With r2SCAN, we obtain for the (100) facet of Pd₇Fe₅ in P4/mmm, no. 123 a specific surface energy of 1.9 J/m2.
Calculations on the (11-20) facet of YSb₃Te₆ in R3m, no. 160 with r2SCAN+rVV10 yield a specific surface energy of 0.6 J/m2.
With r2SCAN, we obtain for the (010) facet of InSbP₄O₁₄ in Pna2₁, no. 33 a specific surface energy of 1.0 J/m2.
Calculations on the (213) facet of SnBe₂SiAs₄ in I-4, no. 82 with r2SCAN (remark: may be polar) yield a specific surface energy of 1.0 J/m2.
With r2SCAN+rVV10, we obtain for the (110) surface of BiPdSe in P213 a specific surface energy of 0.9 J/m2.
Calculations on the (001) facet of Ag₂SiS₃ in P2₁/c, no. 14 with r2SCAN (remark: may be polar) yield a specific surface energy of 0.7 J/m2.
Calculations on the (10-17) facet of GeAs₂S₆ in R3, no. 146 with r2SCAN+rVV10 (remark: may be polar) yield a specific surface energy of 0.2 J/m2.
With r2SCAN+rVV10, we obtain for the (010) facet of CdErCsTe₃ in Cmcm, no. 63 a specific surface energy of 0.3 J/m2.